Computed values

PBEsol predicts that HfO$_2$:(Y,Mo) in the polar Pca2₁ phase, on 12.5% and 6.25% of cation sites respectively (no applied stress, random alloy modelled by one Hf$_{26}$Y$_4$Mo$_2$O$_{64}$ SQS, single-domain, axis convention: 1 the longest axis, 3 parallel to P on the fluorite-referenced branch) (remark: not checked against measurements) has an elastic tensor component C$_{11}$ of 311 GPa, an elastic tensor component C$_{22}$ of 351 GPa, an elastic tensor component C$_{33}$ of 354 GPa, an elastic tensor component C$_{23}$ of 117 GPa, an elastic tensor component C$_{13}$ of 96 GPa and an elastic tensor component C$_{12}$ of 120 GPa.

HSE06 gives polar orthorhombic (Pca21) HfO2 with Sc on 6.25% of the cation sites and Mo on 3.12% of the cation sites (stress-free, one quasi-random Hf29Sc2MoO64 cell, single domain, axis 1 the long one and 3 along the polarization as counted from fluorite) (remark: not checked against measurements) an elastic tensor component C$_{11}$ of 325 GPa, an elastic tensor component C$_{22}$ of 400 GPa, an elastic tensor component C$_{33}$ of 398 GPa, an elastic tensor component C$_{23}$ of 122 GPa, an elastic tensor component C$_{13}$ of 85 GPa and an elastic tensor component C$_{12}$ of 118 GPa.

PBEsol gives HfO$_2$:(Mg,Mo) in the polar Pca2₁ phase, on 3.12% and 3.12% of cation sites respectively (no applied stress, random alloy modelled by one Hf$_{30}$MgMoO$_{64}$ SQS, single-domain, axis convention: 1 the longest axis, 3 parallel to P on the fluorite-referenced branch) (remark: not checked against measurements) an elastic tensor component C$_{11}$ of 359 GPa, an elastic tensor component C$_{22}$ of 382 GPa, an elastic tensor component C$_{33}$ of 376 GPa, an elastic tensor component C$_{23}$ of 124 GPa, an elastic tensor component C$_{13}$ of 106 GPa and an elastic tensor component C$_{12}$ of 138 GPa.

HSE06 gives magnesium-doped Hf$_{0.25}$Zr$_{0.75}$O$_2$ in the polar Pca2_1 phase, Mg on 6.25% of cation sites with compensating V_O on 3.12% of O sites (no applied stress, random alloy modelled by one Zr$_{23}$Hf$_7$Mg$_2$O$_{62}$ SQS, single-domain, axis convention: 1 the longest axis, 3 parallel to P on the fluorite-referenced branch) (remark: not checked against measurements) an elastic tensor component C$_{11}$ of 333 GPa, an elastic tensor component C$_{22}$ of 387 GPa, an elastic tensor component C$_{33}$ of 396 GPa, an elastic tensor component C$_{23}$ of 129 GPa, an elastic tensor component C$_{13}$ of 97 GPa and an elastic tensor component C$_{12}$ of 129 GPa.

r²SCAN gives HfO$_2$:(Sr,W) in the polar Pca2₁ phase, on 6.25% and 6.25% of cation sites respectively (no applied stress, random alloy modelled by one Hf$_{28}$Sr$_2$W$_2$O$_{64}$ SQS, single-domain, axis convention: 1 the longest axis, 3 parallel to P on the fluorite-referenced branch) (remark: not checked against measurements) an elastic tensor component C$_{11}$ of 301 GPa, an elastic tensor component C$_{22}$ of 373 GPa, an elastic tensor component C$_{33}$ of 370 GPa, an elastic tensor component C$_{23}$ of 123 GPa, an elastic tensor component C$_{13}$ of 90 GPa and an elastic tensor component C$_{12}$ of 115 GPa.

PBEsol gives wz-GaN alloyed with P at an anion fraction of 2.08% (relaxed lattice, Ga$_{48}$PN$_{47}$ simulation cell, single ferroelectric domain) (remark: not checked against measurements) an elastic tensor component C$_{11}$ of 336 GPa, an elastic tensor component C$_{12}$ of 125 GPa, an elastic tensor component C$_{13}$ of 91 GPa, an elastic tensor component C$_{33}$ of 374 GPa and an elastic tensor component C$_{44}$ of 89 GPa.